DFT results

| Crystal | System | Theory | Remark | Result |
|---|---|---|---|---|
| otherwise clean Si(001)-2×1 | reaction PH* → P* + H* (decomposition of an adsorbed fragment; the group's H moves to a surface Si atom that is bonded to its site) bridging neighbouring atoms of two dimers in one row (Si and Si), 2.36 nm² cell | r²SCAN+rVV10 | other bonds change too; the surface rearranged as it relaxed | ΔZPE of the activation barrier, relative to the path's initial state -0.09 eV |
| α-cristobalite SiO2(101) with 4.9 single silanols per nm² | reaction Hf-O-H* + SiH(NMe2)3 → Hf-O-SiH(NMe2)2* + HNMe2 (next cycle's ligand exchange; following O-H* + HfCl4 → O-HfCl3* + HCl and then O-HfCl3* + H2O → O-HfCl2(OH)* + HCl and then O-HfCl2(OH)* + H2O → O-HfCl(OH)2* + HCl and then O-HfCl(OH)2* + H2O → O-Hf(OH)3* + HCl; the grafted Hf is bonded to one O and one OH of the surface), 1.63 nm² cell | r²SCAN+rVV10 | - | difference in zero-point energy between the transition state and the adsorbed state 0.00 eV; ZPE contribution to the saddle-point energy relative to the separated reactants 0.02 eV; zero-point energy correction to the adsorption energy before reaction 0.02 eV; ΔZPE of reaction (separated reactants → separated products) 0.00 eV |
| clean germanium (001) 2×1 surface under an equibiaxial in-plane strain of +1.5% | reaction AsH3(g) → AsH2* + H* (dissociative adsorption) at the two atoms of one dimer (bare Ge and bare Ge), 2.64 nm² cell | r²SCAN+rVV10 | - | difference in zero-point energy between the transition state and the adsorbed state -0.10 eV; ZPE contribution to the saddle-point energy relative to the separated reactants -0.03 eV; zero-point energy correction to the adsorption energy before reaction 0.06 eV; change in zero-point energy from the separated reactants to the product 0.05 eV |
| (0001)-oriented α-Al₂O₃ with a hydroxylated surface, 15.3 bridge-bonded OH per nm² | reaction O-H* + Hf(NEtMe)4 → O-Hf(NEtMe)3* + HNEtMe (first ligand exchange), 1.37 nm² cell | r²SCAN+rVV10 | - | difference in zero-point energy between the transition state and the adsorbed state -0.07 eV; ZPE contribution to the saddle-point energy relative to the separated reactants -0.04 eV; zero-point energy correction to the adsorption energy before reaction 0.02 eV |
| otherwise H-covered GaN(0001), with one Al atom in the nearest like top site that isn't bonded to the site | reaction CH3* + H* → CH4(g) (recombinative desorption) at two neighbouring top atoms (Ga-CH3 and Ga-H), H on three top atoms in four, 1.05 nm² cell | r²SCAN+rVV10 | - | ZPE correction to the barrier -0.08 eV; ZPE correction to the reaction energy, with separated products as the final state 0.01 eV |
| stepped (0001̄) surface of 4H-SiC (bilayer step height), all other surface sites capped by H | reaction CH3* + H* → CH2* + H2(g) (elimination from an adsorbed fragment; the group's H leaves with the other site's H, and its C atom bonds to that site) at an atom of a step's edge and the lower terrace's nearest (Si-CH3 and C-H), 2.62 nm² cell | r²SCAN+rVV10 | - | ZPE correction to the barrier -0.32 eV; ZPE correction to the reaction energy, with separated products as the final state -0.29 eV |
| otherwise clean 1 ML Ge/Si(001)-(2×1) | reaction SiH2CH3* → SiH2* + CH3* (decomposition of an adsorbed fragment; the group's CH3 moves to a surface Ge atom that is two bonds from its site, and its Si atom bonds to a surface Ge atom that is two bonds from its site) at the two atoms of one dimer (Ge-SiH2CH3 and Ge-H), 2.36 nm² cell | r²SCAN+rVV10 | a structure isn't fully relaxed | ZPE correction to the barrier -0.05 eV |
| bare Pt(111) facet | reaction Hf(NMe2)4 → Hf(NMe2)3* + NMe2* (dissociative adsorption), 1.07 nm² cell | r²SCAN+rVV10 | crowded by its periodic images; its electronic state is in doubt; the saddle covers only a later part of the step | difference in zero-point energy between the transition state and the adsorbed state 0.00 eV; ZPE contribution to the saddle-point energy relative to the separated reactants 0.00 eV |
| Rh(111) + 1.0 Cl nm⁻² (terrace) | etch step *RhCl + *Cl → RhCl2(g) (the Rh is an adatom, and takes Cl from the terrace), 0.99 nm² cell | r²SCAN+rVV10 | r2SCAN+rVV10's magnetism here may be an artefact | ΔZPE of the barrier -0.01 eV |
| hydroxylated β-Ga2O3(010), with 5.8 terminal OH and 5.8 bridging OH per nm² | reaction O-H* + ZnCl2 → O-ZnCl* + HCl (first ligand exchange), 1.37 nm² cell | r²SCAN+rVV10 | the saddle covers only a later part of the step | ΔZPE of the activation barrier, relative to the path's initial state -0.16 eV; ZPE contribution to the saddle-point energy relative to the separated reactants -0.12 eV |
| Si₃N₄(0001) (β phase) covered by NH₂ at 6.0 per nm² and NH at 6.0 per nm² | etch step (*N)SiF3 + H2O(g) → *NH + SiF3(OH)(g) (H2O breaking the last Si-N back bond; once the site has reacted with 2 HF; the site also has a dative bond), 1.50 nm² cell | r²SCAN+rVV10 | the reference surface relaxed to a lower form | ZPVE correction to the activation barrier from the adsorbed state -0.07 eV; change in zero-point energy from the separated reactants to the transition state 0.03 eV; zero-point correction to the adsorption energy before reaction 0.1 eV; ΔZPE of reaction (separated reactants → separated products) 0.06 eV |
| clean GaN(0001̄)-(2×2) with Ga adatoms | reaction H2(g) → H* + H* (dissociative adsorption; H goes to the N rest atom and H to the Ga adatom) at an adatom and the nearest rest atom (bare Ga and bare N), 1.05 nm² cell | r²SCAN+rVV10 | - | difference in zero-point energy between the transition state and the adsorbed state -0.01 eV; ZPE contribution to the saddle-point energy relative to the separated reactants 0.07 eV; zero-point energy correction to the adsorption energy before reaction 0.08 eV; change in zero-point energy from the separated reactants to the product 0.24 eV |
| NiAl(110) with a terrace Cl coverage of 1.1 nm⁻² | etch step *Ni + *Cl → NiCl(g) (the Ni is an adatom, and takes Cl from the terrace), 0.92 nm² cell | r²SCAN+rVV10 | another form of the site takes a further ligand with no barrier | ΔZPE of the barrier -0.01 eV |
| OH-terminated amorphous InGaZnO₄ (6.9 OH/nm²) | reaction O-H* + O-Zr(C5H5)(NMe2)2* → (O)2Zr(C5H5)(NMe2)* + HNMe2 (later ligand exchange; following O-H* + ZrCp(NMe2)3 → O-Zr(C5H5)(NMe2)2* + HNMe2; the grafted Zr is bonded to two O of the surface), 1.16 nm² cell | r²SCAN+rVV10 | one patch of a glass that a learned potential made | ZPE correction to the barrier -0.11 eV |
| RuAl(110) with 4.0 F per nm² on its terrace | etch step *AlF + *F → AlF2(g) (the Al is an adatom, and takes F from the terrace), 1.00 nm² cell | r²SCAN+rVV10 | r2SCAN+rVV10's magnetism here may be an artefact | ΔZPE of the barrier -0.01 eV |
| Ru(0001) + 1.0 O nm⁻² (terrace) | etch step *RuO + *O → RuO2(g) (the Ru is an adatom, and takes O from the terrace), 1.01 nm² cell | r²SCAN+rVV10 | a structure isn't fully relaxed; the saddle may be that of another motion | ΔZPE of the barrier -0.04 eV |
| clean silicon (001) 2×1 surface under an equibiaxial in-plane strain of −3.0% | reaction Al (second layer) + Si (top layer) → Al (top layer) + Si (second layer) (direct exchange between the top two layers; the two bonded atoms swap places directly, with no adatom or vacancy to help), 2.22 nm² cell | r²SCAN+rVV10 | its electronic state is in doubt; the reference surface relaxed to a lower form | ZPE correction to the barrier -0.05 eV |
| fluorinated (1̄11) facet of m-HfO₂ carrying 18.3 F per square nanometre | ligand transfer F* + GaCl3 → Cl* + GaFCl2, which hands Cl to a top Hf atom (originally bonded to 5 F and 3 O), 1.31 nm² cell | r²SCAN+rVV10 | other bonds change too; the starting site has a lower form; the surface is metastable, as it has a lower form | ZPVE correction to the activation barrier from the adsorbed state -0.01 eV; change in zero-point energy from the separated reactants to the transition state 0.02 eV; ΔZPE of reaction (separated reactants → separated products) -0.01 eV |
| bare AlN(10-10) | etch step *AlCl + HCl(g) → *AlCl-Cl + H (on 1 N) (HCl splitting its H-Cl bond; once the site has reacted with 1 HCl), 0.93 nm² cell | r²SCAN+rVV10 | the saddle covers only a later part of the step | zero-point correction to the activation barrier (from the start of the path) -0.02 eV; vibrational zero-point correction to the saddle-point energy relative to the infinitely separated reactants 0.14 eV |
| bare AlN(101̄0) | reaction Ge (adatom) + Al (top layer) → Ge (top layer) + Al (adatom) (an adatom's exchange into the top layer), 1.23 nm² cell | r²SCAN+rVV10 | - | ZPE correction to the barrier -0.04 eV; ZPE contribution to the reaction energy ΔE -0.03 eV |
| α-AlF₃(011̄2) at its fivefold-coordinated site | ligand transfer F* + TiCl4 → Cl* + TiFCl3, which hands Cl to a top Al atom (originally bonded to 5 F), 1.92 nm² cell | r²SCAN+rVV10 | the saddle may be that of another motion | ZPVE correction to the activation barrier from the adsorbed state -0.01 eV; change in zero-point energy from the separated reactants to the transition state 0.02 eV |
| hydroxyl-covered (0001) face of hexagonal La₂O₃ with an areal density of 10.0 OH nm⁻² | reaction O-H* + O-Hf(C5H5)(NMe2)2* → (O)2Hf(C5H5)(NMe2)* + HNMe2 (later ligand exchange; following O-H* + HfCp(NMe2)3 → O-Hf(C5H5)(NMe2)2* + HNMe2; the grafted Hf is bonded to one O and one OH of the surface), 1.20 nm² cell | r²SCAN+rVV10 | - | ZPE correction to the barrier -0.08 eV; ZPE correction to the reaction energy, with separated products as the final state 0.00 eV |